DFT (r2SCAN) gives cubic Sc₂GeO₄ in No. 227 an average electron effective mass of 1.02 m_e.